DFT results

r²SCAN molecular dynamics run on initially bare TiN(100), with N replaced by O at 2.8 per nm², recoil ejection of TiO2 from the surface, one trajectory at a recoil energy of 16.18 eV, collective outward-normal kick to TiO2 including bridging ligands, 3 Ti-N and 8 O-Ti surface bonds, Ti 0.22 Å below the highest atom, 0.71 nm² cell, 0 K finished: TiO2 kinetic energy perpendicular to the surface at 90.34 fs = 1.68 eV, TiO2 kinetic energy perpendicular to the surface at 116.22 fs = 1.26 eV, TiO2 kinetic energy perpendicular to the surface at 145.8 fs = 1.00 eV, TiO2 kinetic energy perpendicular to the surface at 181.32 fs = 0.80 eV